First-principles data

cubic TiMn in Fd3̄m, cubic; r2SCAN meta-GGA; μ_0M 0.81 T; spin polarization ratio at the Fermi level -2 %
orthorhombic CrAl₂ in Pnma, orthorhombic; r2SCAN+SOC; Cr orbital magnetic moment (spin quantization axis along a) -0.009 Bohr magnetons; orbital magnetic moment of chromium with spins along the b axis -0.010 Bohr magnetons
monoclinic IrO₂F in Cc, monoclinic; r2SCAN meta-GGA; light transmittance τ_v of a 10 nm layer 69 %
monoclinic KPbFeOF₆ in P2₁/m, monoclinic; r2SCAN+U; computed smallest direct band-gap energy E_g,dir 2.76 eV; computed SOC-corrected band gap 2.76 eV
Sb₂Se₃ (100)/BiSe₂ (100) stack; r2SCAN+rVV10 with HSE06 band edges; valence band lineup (film measured from the substrate) -0.55 eV; conduction band lineup (film measured from the substrate) 0.09 eV
cubic Laves phase PrPt₂, valence-band holes; HSE06 hybrid DFT; Seebeck coefficient α for a doping density of 1e+18/cm³ at 900 K 24 μV K⁻¹; Seebeck coefficient α for a doping density of 1e+19/cm³ at 900 K 24 μV K⁻¹; Seebeck coefficient α for a doping density of 1e+20/cm³ at 900 K 24 μV K⁻¹; Seebeck coefficient α for a doping density of 1e+21/cm³ at 900 K 29 μV K⁻¹
monoclinic Sr₂MgUO₆ in P2₁/c, monoclinic, Nb-for-U substitution, in the growth that favours it most; r2SCAN with HSE06 band edges; charge-state 0 formation energy (E_F at the VB maximum) 1.38 eV; charge-state -1 formation energy (E_F at the VB maximum) 2.41 eV
orthorhombic Tm₃B₅O₁₂ in Pmna, orthorhombic, C-for-O substitution, site 4g at 0.25 0.34 0.25; r2SCAN with HSE06 band edges (remark: further charges may be stable); photoluminescence linewidth at 300 K for recombination of a conduction-band electron with the defect in charge state +1 0.97 eV
amorphous LaAlO₃, Au at an interstitial site, mean over sites; r2SCAN meta-GGA (remark: the same calculation in HSE06 failed its lab check; a learned potential made the glass); (3+/2+) level relative to the valence band maximum 0.31 eV; (2+/+) level relative to the valence band maximum 0.17 eV; (+/0) level relative to the valence band maximum 2.59 eV; (0/-) level relative to the valence band maximum 1.77 eV; (3+/+) level relative to the valence band maximum 0.24 eV; (+/-) level relative to the valence band maximum 2.18 eV
trigonal ZnCoIrO₆ in P3̄1c, trigonal; r2SCAN+U; size of the Co NMR quadrupolar coupling C_Q 4.44 MHz; Co NQR frequency ν_NQR (highest line) 0.938 MHz; electric field gradient V_zz at Ir 10.4 ×10²¹ V/m²; EFG asymmetry parameter η at the Ir site 0.11; size of the Ir NMR quadrupolar coupling C_Q 205 MHz; Ir NQR frequency ν_NQR (highest line) 103 MHz
orthorhombic Sc₆RhAu₅ in Cmmm, orthorhombic; r2SCAN meta-GGA; elastic anisotropy index Aᵁ 0.21
rhombohedral Ca₂Rh₃Au in R3̄m, rhombohedral; r2SCAN meta-GGA; EFG asymmetry parameter η at the Rh site 0.72
CaGeN₂ (001)/InGaP₂ (001) [zincblende (100)] stack; r2SCAN+rVV10 with HSE06 band edges (remark: this method missed its lab check); valence band lineup (film measured from the substrate) -1.18 eV; conduction band lineup (film measured from the substrate) 1.05 eV
tetragonal Ir₂HfGa in P4/mmm, tetragonal, 193Ir Mössbauer spectroscopy; r2SCAN meta-GGA; Ir quadrupole splitting 2.97 mm/s; electric field gradient V_zz at Ir 17.3 ×10²¹ V/m²; EFG asymmetry parameter η at the Ir site 0.84
hexagonal ZnWN₂ in P6₃/mmc, hexagonal, missing N atom; HSE06 hybrid DFT; (+/0) level relative to the valence band maximum 0.32 eV; (+/0) level's depth below the conduction band minimum 0.64 eV; (0/-) level relative to the valence band maximum 0.45 eV; (0/-) level's depth below the conduction band minimum 0.51 eV; (-/2-) level relative to the valence band maximum 0.91 eV; (-/2-) level's depth below the conduction band minimum 0.05 eV
orthorhombic PuZr₂F₁₁ in Ibam, orthorhombic; r2SCAN meta-GGA; μ_0M 0.27 T
rhombohedral K₄Er₃ScO₈ in R3̄m, rhombohedral, Cr-for-Sc substitution; r2SCAN with HSE06 band edges (remark: 4f levels left out); (-/2-) level's depth below the conduction band minimum 0.08 eV
monoclinic Y₂CoZn in P2₁/m, monoclinic; r2SCAN+SOC; m_orb(Co) for M ∥ [−0.03 0 1] 0.081 Bohr magnetons; m_orb(Zn) for M ∥ [−0.03 0 1] -0.002 Bohr magnetons; m_orb(Co) for M ∥ [1 0 0.27] 0.081 Bohr magnetons; m_orb(Zn) for M ∥ [1 0 0.27] -0.002 Bohr magnetons
tetragonal Hf₂FeIr in P4/mmm, tetragonal, 193Ir Mössbauer spectroscopy; r2SCAN meta-GGA; Ir quadrupole splitting -1.91 mm/s; electric field gradient V_zz at Ir -12.4 ×10²¹ V/m²; EFG asymmetry parameter η at the Ir site 0.00
tetragonal CrN in I4₁md, tetragonal; r2SCAN+SOC; m_orb(Cr) for M ∥ [0 0.38 1] -0.013 Bohr magnetons
RbCuScBr6 in P1; r2SCAN+rVV10 shifted to the HSE06 gap; direct absorption coefficient at 589 nm 8.0 per μm
Ag2BiSbSe4 in Imma, Se vacancy, site 8h at 0 0.0 0.25; HSE06 hybrid DFT (remark: further charges may be stable); (2+/0) level relative to the valence band maximum 0.23 eV; (2+/0) level's depth below the conduction band minimum 0.43 eV; (0/2-) level relative to the valence band maximum 0.58 eV; (0/2-) level's depth below the conduction band minimum 0.08 eV
hexagonal V₄IrGaC₂ in P6̄m2, hexagonal, 193Ir Mössbauer spectroscopy; r2SCAN meta-GGA; Ir quadrupole splitting -2.76 mm/s; electric field gradient V_zz at Ir -17.9 ×10²¹ V/m²; EFG asymmetry parameter η at the Ir site 0.00
tetragonal SrHfN₂ in P4/nmm, tetragonal; r2SCAN meta-GGA; hole-polaron mass m_pol 1.1 m₀